Simulation summary

At the HSE level, a slab cut parallel to the (100) plane of lanthanum palladium gold germanide (LaPdAuGe2) (around 9 Å in thickness, indices relative to the ordered structure's axes, outermost Au exchanged for Ag) shows an E_vac − EF of 4.12 eV.
At the r²SCAN level, the (11-20) surface plane of Mn2Fe5Co intermetallic in P-6m2 (4.9-Å-thick slab) (remark: doubtful) shows an E_vac − EF of 3.89 eV.
According to LDA, the (110) surface of Ca5Mg in P4/mmm (5.6 Å film) has an E_vac − EF of 2.65 eV.
At the GGA-PBEsol level, the (110) surface of SrCa2Au3 in P4/mmm (7.7 Å film) shows an E_vac − EF of 2.80 eV.
According to rMS-RPBEl, the (110) surface plane of Rh7In3 intermetallic in C2/m (7.7-Å-thick slab) has an E_vac − EF of 4.44 eV.
At the LDA level, the (001) surface plane of cobalt selenide (Co5Se8) in F-43m (4.8-Å-thick slab) shows an E_vac − EF of 5.18 eV.
At the r2SCAN+rVV10+SOC level, the (101) surface of CaNi4Sn2 in I4/mcm (10.9 Å film) shows an E_vac − EF of 4.03 eV.
According to LDA, the (11-20) surface of CoNi in P-6m2 (4.9 Å film) has an E_vac − EF of 4.79 eV.
At the LDA level, the (10-10) surface plane of iridium aluminum silicide (IrAl6Si2) in P-62m (11.5-Å-thick slab) shows an E_vac − EF of 3.89 eV.
According to AM05, the (11-20) surface plane of barium osmium fluoride (BaOsF6) in R-3 (11.2-Å-thick slab) has an E_vac − EF of 4.81 eV.
At the HSE level, the (100) surface of YAu in Cmcm (5.5 Å film) shows an E_vac − EF of 3.39 eV.
According to vdW-DF2, the (11-20) surface plane of CoCu2Al intermetallic in R3m (7.8-Å-thick slab) has an E_vac − EF of 4.56 eV.